First-principles data

tetragonal lanthanum oxide fluoride by r²SCAN => highest Γ-point phonon frequency without LO–TO splitting 490 cm^-1, dS/dΩ of the strongest Raman line within 120–400 cm⁻¹ 98.1 10⁻⁹ per cm and steradian, differential Raman cross-section per unit volume summed over all non-LO lines between 120 and 400 cm⁻¹ 253.3 10⁻⁹ per cm and steradian, area of the most intense Raman band in the 120–400 cm⁻¹ range as a percentage of the full-spectrum area 27 %
NH4BeF3 [P21/c] by r²SCAN+D3 => calculated bandgap energy 7.96 eV
GaLa<sub>3</sub>Br<sub>3</sub> [Pm-3m] by r²SCAN+rVV10 => magnetic moment 0.00 Bohr magnetons per atom
Li<sub>3</sub>SbSe<sub>3</sub> [P2<sub>1</sub>3] by r²SCAN+rVV10 => magnetic moment 0.00 Bohr magnetons per atom
MoLaBO<sub>6</sub> [P2<sub>1</sub>] by HSE06 => formation energy -2.67 eV atom⁻¹
Zr<sub>2</sub>PdSeS<sub>3</sub> [Pm] by r²SCAN => density ρ 5.10 g/cm^3, energy above the convex hull of competing phases 31 meV per atom, atomization energy per atom 5.30 eV atom⁻¹
Rh<sub>3</sub>Tc [P-3m1] by r²SCAN => density ρ 12.19 g/cm^3, energy above the convex hull of competing phases 90 meV per atom, atomization energy per atom 5.69 eV atom⁻¹, D(E<sub>F</sub>) 1.09 per eV per atom
beta-gallium oxide hydroxide [Pmn2<sub>1</sub>] by r²SCAN => static dielectric constant κ 11.9